DFT results

Calculations on ScMoC<sub>2</sub> (P6<sub>3</sub>/mmc, no. 194) with HSE06 hybrid DFT yield a N(E) within ~0.2 eV of E<sub>F</sub> of 0.537 states/eV per atom.
Calculations on NbPtCu4 (F-43m) (+1.6% biaxial strain in the (110) plane) with r2SCAN meta-GGA yield a N(E) within ~0.2 eV of E<sub>F</sub> of 0.578 states/eV per atom, a strain energy per atom of 6.866 meV per atom and an average in-plane stress (tensile positive) of 5.213 GPa.
With optB86b-vdW, we obtain for TiAuAl (P-62m, no. 189) a N(E) within ~0.2 eV of E<sub>F</sub> of 0.983 states/eV per atom.
With DFT-LDA, we obtain for HfPtPd<sub>2</sub> (P4/mmm, no. 123) a N(E) within ~0.2 eV of E<sub>F</sub> of 0.181 states/eV per atom and an avg. Fermi velocity v<sub>F</sub> of 3.467 10⁵ m/s.
Calculations on ScCu<sub>2</sub>Ga<sub>4</sub> (R-3m, no. 166) (lattice fixed to that of ScIr<sub>2</sub>Ga<sub>4</sub>) with r2SCAN+SOC yield a N(E) within ~0.2 eV of E<sub>F</sub> of 0.310 states/eV per atom.
With DFT (PBEsol), we obtain for Sr<sub>2</sub>ScAlO<sub>6</sub> (Fm-3m, no. 225) a N(E) within ~0.2 eV of E<sub>F</sub> of 0.806 states/eV per atom, an arithmetic mean of the Voigt and Reuss shear moduli of 65.03 GPa, a Young's modulus (Voigt–Reuss–Hill average) of 170.0 GPa, a second-order elastic constant C<sub>11</sub> of 282.2 GPa, a second-order elastic constant C<sub>12</sub> of 79.47 GPa and a second-order elastic constant C<sub>44</sub> of 47.94 GPa.
With TPSS, we obtain for NiAu<sub>2</sub>CuSn<sub>2</sub> (Immm, no. 71) (at p = 4 GPa) a N(E) within ~0.2 eV of E<sub>F</sub> of 0.408 states/eV per atom.
Calculations on La<sub>3</sub>Sb<sub>2</sub>Se (P-3m1, no. 164) with SCAN yield a N(E) within ~0.2 eV of E<sub>F</sub> of 0.351 states/eV per atom.
With MS-PBEl, we obtain for Sn2GePb5 (Cmm2) a N(E) within ~0.2 eV of E<sub>F</sub> of 0.220 states/eV per atom.
Calculations on Mg3Zn2Cu (Cmmm) (on the lattice of Mg3Au2Cu) with r2SCAN meta-GGA yield a N(E) within ~0.2 eV of E<sub>F</sub> of 0.281 states/eV per atom.
With BLYP, we obtain for Nb<sub>2</sub>Mn<sub>3</sub>Sn (R-3m, no. 166) (lattice fixed to that of Nb<sub>2</sub>Mn<sub>3</sub>Ge) a N(E) within ~0.2 eV of E<sub>F</sub> of 1.036 states/eV per atom, a spin polarization near the Fermi level of 54.16 % and a maximum site-projected spin moment of 1.225 Bohr magnetons.
Calculations on CsAgAsCl<sub>6</sub> (C2, no. 5) with HSE06 hybrid DFT (remark: doubtful: the average over energy may be far from the value at the Fermi level itself, and can even change the other way) yield a N(E) within ~0.2 eV of E<sub>F</sub> of 0.492 states/eV per atom.
Calculations on Hf2ZrGa3 (Cmmm) (+2.25% biaxial strain in the (001) plane) with HSE06 hybrid DFT yield a N(E) within ~0.2 eV of E<sub>F</sub> of 0.557 states/eV per atom, a strain energy per atom of 11.14 meV per atom and an average in-plane stress (tensile positive) of 4.173 GPa.
Calculations on A15 V<sub>3</sub>Ge (ε_[110] = -1.2%, uniaxial) with HISS yield a N(E) within ~0.2 eV of E<sub>F</sub> of 0.667 states/eV per atom, a strain energy per atom of -0.244 meV per atom and a σ (uniaxial, tension positive) of 0.018 GPa.
Calculations on ScSbSe (P4/nmm, no. 129) with WC yield a N(E) within ~0.2 eV of E<sub>F</sub> of 0.431 states/eV per atom.
Calculations on SnSiC (P-3m1, no. 164) (+3% axial strain along [1-100] at fixed cross-section) with r2SCAN meta-GGA yield a N(E) within ~0.2 eV of E<sub>F</sub> of 0.078 states/eV per atom, a strain energy per atom of 10.01 meV per atom and a σ (uniaxial, tension positive) of 5.709 GPa.